Computed values

When (CH3)3CNH2 adsorbed on Ir(111) precovered with 1.9 (EtCp) per nm² (1.61 nm² cell) is calculated with rev-vdW-DF2 (remark: this method missed its lab check on clean surfaces; the clean surface's cell may differ in width), the change in adsorption energy relative to the clean surface (positive = weaker binding) is 0.25 eV.

When N2H4 on Ru(10-15) precovered with 1.8 ethylbenzene molecules per nm² (1.69 nm² cell, PhEt: ethylbenzene) is calculated with r²SCAN+rVV10//rev-vdW-DF2 (remark: the same calculation in rev-vdW-DF2 missed its lab check on clean surfaces; the clean surface's cell may differ in width), the change in adsorption energy relative to the clean surface (positive = weaker binding) is 0.70 eV.